Simulation summary

compound  symmetry  method  result
ZnSnP2O7  P-1  r2SCAN  electrons per atom (filled shells, Zn 3d) 10; band centre from the valence band top (filled shells, Zn 3d) -5.71 eV; electrons per atom (filled shells, Sn 5s) 1.7; band centre from the valence band top (filled shells, Sn 5s) -3.63 eV; electrons per atom (filled shells, Sn 5p) 1.0; band centre from the valence band top (filled shells, Sn 5p) -4.58 eV
NiV2Te6  C2/m  r2SCAN+rVV10  electrons per atom (filled shells, Te 5p) 4.2; band centre from the Fermi level (filled shells, Te 5p) -3.14 eV
NaAlCr2O8  C2/m  r2SCAN  electrons per atom (filled shells, Al 3p) 0.6; band centre from the valence band top (filled shells, Al 3p) -4.55 eV; electrons per atom (filled shells, Cr 3d) 3.9; band centre from the valence band top (filled shells, Cr 3d) -3.94 eV; electrons per atom (filled shells, O 2p) 4.7; band centre from the valence band top (filled shells, O 2p) -2.45 eV
TaF5  P21/c  r2SCAN+rVV10  electrons per atom (filled shells, Ta 5d) 2.0; band centre from the valence band top (filled shells, Ta 5d) -3.00 eV; electrons per atom (filled shells, F 2p) 5.5; band centre from the valence band top (filled shells, F 2p) -1.61 eV
Cd(PF6)Cl  P1  r2SCAN+rVV10  electrons per atom (filled shells, F 2p) 5.6; band centre from the valence band top (filled shells, F 2p) -4.04 eV
Sc2IrZn  P4/mmm  r2SCAN  electrons per atom (filled shells, Sc 3d) 2.0; band centre from the Fermi level (filled shells, Sc 3d) -2.19 eV; electrons per atom (filled shells, Ir 5d) 8.1; band centre from the Fermi level (filled shells, Ir 5d) -2.82 eV; electrons per atom (filled shells, Zn 3d) 9.9; band centre from the Fermi level (filled shells, Zn 3d) -7.39 eV
La3AgGa3Ge2  P-62m  r2SCAN  electrons per atom (filled shells, Ga 4s) 1.2; band centre from the Fermi level (filled shells, Ga 4s) -6.06 eV; electrons per atom (filled shells, Ga 4p) 2.0; band centre from the Fermi level (filled shells, Ga 4p) -2.74 eV; electrons per atom (filled shells, Ge 4s) 1.3; band centre from the Fermi level (filled shells, Ge 4s) -8.30 eV
SrSn4Te6  P1  r2SCAN+rVV10  electrons per atom (filled shells, Sn 5s) 1.8; band centre from the valence band top (filled shells, Sn 5s) -6.60 eV; electrons per atom (filled shells, Sn 5p) 2.1; electrons per atom (filled shells, Te 5s) 1.8; band centre from the valence band top (filled shells, Te 5s) -11.16 eV; electrons per atom (filled shells, Te 5p) 4.4
Li2TaVS4  P-6m2  r2SCAN  electrons per atom (filled shells, Ta 5d) 4.0; electrons per atom (filled shells, V 3d) 3.8; band centre from the Fermi level (filled shells, V 3d) -2.70 eV; electrons per atom (filled shells, S 3p) 4.7; band centre from the Fermi level (filled shells, S 3p) -4.44 eV
Sc5NbGa6  C2/m  r2SCAN  electrons per atom (filled shells, Ga 4p) 2.4; band centre from the Fermi level (filled shells, Ga 4p) -2.75 eV
Fe2As2O7·2H2O  P21/c  r2SCAN+U  electrons per atom (filled shells, As 4p) 1.2; band centre from the valence band top (filled shells, As 4p) -6.78 eV; electrons per atom (filled shells, O 2p) 5.0; band centre from the valence band top (filled shells, O 2p) -4.81 eV
IrPdZnIn  Pmmm  r2SCAN  electrons per atom (filled shells, In 5s) 1.1; band centre from the Fermi level (filled shells, In 5s) -7.05 eV; electrons per atom (filled shells, In 5p) 2.3; band centre from the Fermi level (filled shells, In 5p) -4.42 eV
ScSe2  C2/m  r2SCAN  electrons per atom (filled shells, Sc 3d) 1.6; electrons per atom (filled shells, Se 4p) 4.6; band centre from the valence band top (filled shells, Se 4p) -2.81 eV
MgNiPdO4  Imma  r2SCAN+U  electrons per atom (filled shells, Ni 3d) 8.2; band centre from the valence band top (filled shells, Ni 3d) -2.95 eV; electrons per atom (filled shells, Pd 4d) 7.9; band centre from the valence band top (filled shells, Pd 4d) -4.79 eV; electrons per atom (filled shells, O 2p) 5.1; band centre from the valence band top (filled shells, O 2p) -4.03 eV
Rb2ThF6  P-62m  r2SCAN  electrons per atom (filled shells, F 2p) 5.6; band centre from the valence band top (filled shells, F 2p) -1.01 eV
Y2O2(CO3)  Cmcm  r2SCAN  electrons per atom (filled shells, Y 4d) 1.2; band centre from the valence band top (filled shells, Y 4d) -2.44 eV; electrons per atom (filled shells, C 2p) 1.4; band centre from the valence band top (filled shells, C 2p) -6.46 eV; electrons per atom (filled shells, O 2p) 4.8; band centre from the valence band top (filled shells, O 2p) -2.51 eV
C14H11NO4S  P-1  r2SCAN+rVV10  electrons per atom (filled shells, N 2p) 3.6; band centre from the valence band top (filled shells, N 2p) -3.82 eV; electrons per atom (filled shells, S 3p) 1.6; band centre from the valence band top (filled shells, S 3p) -7.75 eV
MgZrCr  P4/nmm  r2SCAN  electrons per atom (filled shells, Zr 4d) 3.3; band centre from the Fermi level (filled shells, Zr 4d) -1.56 eV; electrons per atom (filled shells, Cr 3d) 5.0; band centre from the Fermi level (filled shells, Cr 3d) -2.02 eV
LiAcNI  R3m  r2SCAN+rVV10  electrons per atom (filled shells, Ac 6d) 1.7; band centre from the valence band top (filled shells, Ac 6d) -1.94 eV; electrons per atom (filled shells, Ac 5f) 0.4; band centre from the valence band top (filled shells, Ac 5f) -1.78 eV; electrons per atom (filled shells, N 2p) 4.0; band centre from the valence band top (filled shells, N 2p) -0.87 eV
Ti11O14  P-1  r2SCAN+U  electrons per atom (filled shells, Ti 3d) 2.4; band centre from the valence band top (filled shells, Ti 3d) -3.20 eV; electrons per atom (filled shells, O 2p) 5.0; band centre from the valence band top (filled shells, O 2p) -6.02 eV
La4BiSe2S  Imma  r2SCAN+rVV10  electrons per atom (filled shells, La 5d) 2.1; electrons per atom (filled shells, La 4f) 0.2; band centre from the Fermi level (filled shells, La 4f) -2.15 eV; electrons per atom (filled shells, Bi 6s) 1.5; band centre from the Fermi level (filled shells, Bi 6s) -10.94 eV; electrons per atom (filled shells, Bi 6p) 3.6
Rb3La2CeS6  C2/m  r2SCAN+rVV10  electrons per atom (filled shells, Ce 4f) 1.2; band centre from the valence band top (filled shells, Ce 4f) -0.26 eV; electrons per atom (filled shells, S 3p) 4.9; band centre from the valence band top (filled shells, S 3p) -2.93 eV
SrCu2Ga5  Immm  r2SCAN  electrons per atom (filled shells, Cu 3d) 9.7; band centre from the Fermi level (filled shells, Cu 3d) -3.85 eV; electrons per atom (filled shells, Ga 4s) 1.2; band centre from the Fermi level (filled shells, Ga 4s) -6.35 eV; electrons per atom (filled shells, Ga 4p) 2.3; band centre from the Fermi level (filled shells, Ga 4p) -3.67 eV
Sc3RhC4  C2/m  r2SCAN  electrons per atom (filled shells, Sc 3d) 1.8; band centre from the Fermi level (filled shells, Sc 3d) -3.09 eV; electrons per atom (filled shells, Rh 4d) 8.0; band centre from the Fermi level (filled shells, Rh 4d) -3.31 eV; electrons per atom (filled shells, C 2p) 3.3; band centre from the Fermi level (filled shells, C 2p) -4.58 eV
Co2RuGa4  I4/mmm  r2SCAN  electrons per atom (filled shells, Ga 4p) 2.1; band centre from the Fermi level (filled shells, Ga 4p) -4.31 eV
NdNi2B2C  I4/mmm  r2SCAN  electrons per atom (filled shells, C 2p) 3.2; band centre from the Fermi level (filled shells, C 2p) -4.82 eV
BaCu8As4  I4/m  r2SCAN  electrons per atom (filled shells, Ba 5p) 6.0; band centre from the Fermi level (filled shells, Ba 5p) -14.08 eV; electrons per atom (filled shells, Cu 3d) 9.7; band centre from the Fermi level (filled shells, Cu 3d) -3.12 eV; electrons per atom (filled shells, As 4s) 1.7; band centre from the Fermi level (filled shells, As 4s) -11.53 eV
LaNbGe  P4/nmm  r2SCAN  electrons per atom (filled shells, La 5d) 2.2; band centre from the Fermi level (filled shells, La 5d) -1.67 eV; electrons per atom (filled shells, La 4f) 0.1; band centre from the Fermi level (filled shells, La 4f) -1.21 eV; electrons per atom (filled shells, Nb 4d) 4.2; band centre from the Fermi level (filled shells, Nb 4d) -1.66 eV
La3Pd2Ge7  P2/m  r2SCAN  electrons per atom (filled shells, Ge 4s) 1.4; band centre from the Fermi level (filled shells, Ge 4s) -8.32 eV; electrons per atom (filled shells, Ge 4p) 2.6; band centre from the Fermi level (filled shells, Ge 4p) -2.83 eV
K3UO4  P2/c  r2SCAN+U  electrons per atom (filled shells, O 2p) 4.8; band centre from the valence band top (filled shells, O 2p) -2.58 eV
NbRh3Ga2  P4/mmm  r2SCAN  electrons per atom (filled shells, Ga 4p) 2.1; band centre from the Fermi level (filled shells, Ga 4p) -4.46 eV
LaY2As3  Immm  r2SCAN+rVV10  electrons per atom (filled shells, As 4p) 4.0; band centre from the Fermi level (filled shells, As 4p) -2.02 eV